Computed values

We ran PBE on MgRuSn$_4$ [I4/mcm] (biaxially strained by +1.2% in the (001) plane) and found that its energy relative to the unstrained cell is 2.950 meV/atom and its mean in-plane stress, positive in tension is 1.818 GPa.

We ran MACE-MPA-0 (machine-learned potential) on Bi2RuFeO6 [R3] (-2.4% biaxial strain in the (0001) plane) (remark: not the ground state) and found that its energy relative to the unstrained cell is 9.765 meV/atom and its mean in-plane stress, positive in tension is -5.016 GPa.

We ran SevenNet-l3i5 (machine-learned potential) on MnCoPdNi [Pmm2] (+2% (010) biaxial strain, out-of-plane dimension fixed) (remark: doubtful: it relaxed to a cell whose proportions differ from the given one's by over 8%) and found that its energy relative to the unstrained cell is 7.812 meV/atom and its mean in-plane stress, positive in tension is 4.707 GPa.

We ran MACE-MPA-0 (machine-learned potential) on GaAl2N3 [Cm] (-1% biaxial strain in the (001) plane) and found that its energy relative to the unstrained cell is 2.339 meV/atom and its mean in-plane stress, positive in tension is -3.448 GPa.

We ran MACE-MPA-0 (machine-learned potential) on NaBa3BiO6 [R-3c] (+2% uniaxial strain along [1-100]) and found that its energy relative to the unstrained cell is 1.926 meV/atom and its uniaxial stress, positive in tension is 1.718 GPa.

We ran SCAN on L12 NiPt$_3$ [Pm$\bar{3}$m] (biaxially strained by -3.6% in the (110) plane) (remark: doubtful) and found that its energy relative to the unstrained cell is 15.31 meV/atom.

When MgO [Fm-3m] (+1.5% biaxial strain in the (111) plane) is calculated with PBEsol, the energy relative to the unstrained cell is 4.716 meV/atom and the mean in-plane stress, positive in tension is 5.589 GPa.

We ran MACE-MPA-0+D3(BJ) (machine-learned potential) on ordered GeS$_{1.75}$Se$_{0.25}$ [P3m1] (biaxially strained by +2% in the (0001) plane) and found that its energy relative to the unstrained cell is 9.076 meV/atom and its mean in-plane stress, positive in tension is 3.473 GPa.

We ran r2SCAN on Cs2TaNbO6 [Pmm2] (-3.6% biaxial (001) strain at constant perpendicular cell length) and found that its energy relative to the unstrained cell is 41.12 meV/atom and its mean in-plane stress, positive in tension is -10.45 GPa.

We ran PBEsol on ordered ZrGe$_{0.5}$Si$_{0.5}$O$_4$ [I$\bar{4}$] (biaxially strained by -3% in the (001) plane) and found that its energy relative to the unstrained cell is 28.48 meV/atom and its mean in-plane stress, positive in tension is -15.42 GPa.

We ran r2SCAN on ordered YSc$_{0.5}$In$_{1.5}$N$_3$ [C2] ([001] axis strained uniaxially by +2.4%) and found that its energy relative to the unstrained cell is 6.009 meV/atom and its uniaxial stress, positive in tension is 6.210 GPa.

When ordered In$_{0.5}$Al$_{0.5}$P [P$\bar{4}$m2] (biaxially strained by +1.6% in the (001) plane) is calculated with PW91, the energy relative to the unstrained cell is 3.807 meV/atom and the mean in-plane stress, positive in tension is 1.575 GPa.

When theta-Al$_2$O$_3$ (biaxially strained by +1% in the (001) plane) is calculated with rigid-ion Morse (force field), the energy relative to the unstrained cell is 1.961 meV/atom and the mean in-plane stress, positive in tension is 3.509 GPa.

When ordered Sc$_{0.75}$Ga$_{0.25}$N [P4/mmm] (+1.2% [100]/[001] shear strain) is calculated with r2SCAN, the energy relative to the unstrained cell is 0.842 meV/atom and the shear stress is 2.054 GPa.

We ran PET-MAD-S 1.6 (machine-learned potential) on Al$_2$Cu [P$\bar{3}$m1] ([1$\bar{1}$00] axis strained uniaxially by +0.5%) and found that its energy relative to the unstrained cell is 0.134 meV/atom and its uniaxial stress, positive in tension is 0.595 GPa.

When ordered Cd$_{0.8}$Hg$_{0.2}$Se$_{0.4}$Te$_{0.6}$ [Imm2] (biaxially strained by +1% in the (100) plane) is calculated with Stillinger-Weber (force field), the energy relative to the unstrained cell is 1.605 meV/atom and the mean in-plane stress, positive in tension is 0.822 GPa.